C13H10CdFNO5 (P-1), (-111) surface, ending in O (out of C2O2) over CHO (out of C2H5O2F), CH4OF (out of C2H5O2F), C2O (out of C2O2) and 2 C, from the bulk band edges | r2SCAN+rVV10 | electron affinity 3.68 eV
Ru3SrO9(021) surface (P21/m), outermost layer O, subsurface O and Ru2O | r²SCAN | work function 5.33 eV
antipolar orthorhombic zirconium oxide, V_{Zr} | r2SCAN with HSE06 band edges (remark: further charges may be stable) | charge-state transition level (−1/−4) referenced to the VBM 1.89 eV | charge-state transition level (−1/−4) under the CBM 3.49 eV
ZnCdMg6O8 (P4/mmm), F_{O}, 2e site (0, 0.5, 0.5) | r2SCAN with HSE06 band edges (remark: further charges may be stable) | charge-state transition level (+1/0) referenced to the VBM 2.94 eV | charge-state transition level (+1/0) under the CBM 0.02 eV
Ga2Mo2C (P63/mmc), dilute limit of Al doping | r²SCAN (remark: it replaces Ga; with a chemical potential of -0.18 eV for the replaced atom) | heat of solution ΔH_sol from the pure element -0.15 eV
BaMnAsF (P4/nmm), (112) surface, ending in BaAs over Mn2F2 | r²SCAN | m_loc of the uppermost Mn sites 3.89 μB
Mg2SrBa8(010) surface (C2/m), outermost layer Mg2SrBa8, subsurface Mg2SrBa8 | r²SCAN | work function 2.48 eV
SrPd2Si2 (I4/mmm), neutral Pd vacancy, Pd-rich | r²SCAN | defect formation enthalpy ΔH_f 2.13 eV
Sn2Ba3O7(001) surface (I4/mmm), outermost layer O, subsurface Ba, from the bulk band edges | r²SCAN | electron affinity 1.42 eV
AlPt7Ca2P3(001) surface (I-4m2), outermost layer half a layer of Ca, subsurface Pt and, on the other side, outermost layer half a layer of Ca, subsurface P | r²SCAN | γ_avg 1.31 J m⁻² | average isotropic surface stress (positive = tensile) 1.3 N/m
CdHgMg2S4 (I-42m), Sm_{Hg}, growth conditions giving the lowest defect formation energy | r2SCAN with HSE06 band edges | E_f(q = +1, E_F = E_VBM) -0.39 eV | E_f(q = 0, E_F = E_VBM) 2.15 eV | E_f(q = -1, E_F = E_VBM) 4.80 eV
SnSrTeO6 (P312), V_{Sr}, growth conditions giving the lowest defect formation energy | r2SCAN with HSE06 band edges | E_f(q = +1, E_F = E_VBM) 4.70 eV | E_f(q = -1, E_F = E_VBM) 7.14 eV | E_f(q = -2, E_F = E_VBM) 8.86 eV
K2Te (Fm-3m), Ba on K's site | r2SCAN+rVV10 with HSE06 band edges | charge-state transition level (+1/0) referenced to the VBM 2.85 eV | charge-state transition level (+1/0) under the CBM 0.14 eV
CrYO4F(110) surface (C2/m), outermost layer half a layer of O, subsurface half a layer of O and Cr, from the bulk band edges | HSE06 | VBM depth below vacuum 9.38 eV
Ba(BF4)2 (barium tetrafluoroborate) (C2/m), F_{i} | r2SCAN with HSE06 band edges | ZPL energy for electron capture by the 0 charge state 7.43 eV | lattice relaxation energy for electron capture by the 0 charge state 2.33 eV | average phonon energy ⟨ħω⟩ for electron trapping at a defect of charge 0 60 meV | lower bound on the HR factor for electron capture at charge 0 38.5 | classical ΔE_b for nonradiative electron capture at charge 0 2.80 eV | peak photon energy emitted if electron capture by the 0 charge state is radiative 5.11 eV
La3Ir0.5Ta0.5O7 (Cmcm), random solid solution | r²SCAN | E_f -3.25 eV atom⁻¹